MgZnSeS [P3m1] | r2SCAN (remark: without LO-TO splitting) | maximum zone-center phonon frequency (no LO-TO splitting) 349 1/cm
Er2(C2O4)(HPO3)2·4H2O [P-1] | r2SCAN | maximum polar-mode LO frequency ω_LO 3700 1/cm
Sr3BiN [P6_3/mmc], at 300 K | r²SCAN+rVV10 | frequency ω at which the normalized cumulative κ_L of 100 nm grains reaches 50% 63 1/cm | frequency ω at which the normalized cumulative κ_L of 100 nm grains reaches 90% 191 1/cm
TlAgI2 [I4/mcm] | r²SCAN+rVV10 and r²SCAN | frequency of the strongest IR mode 60 1/cm | intensity of the strongest infrared line 137 km/mol | total intensity of the IR-active modes 255 km/mol | maximum polar-mode LO frequency ω_LO 122 1/cm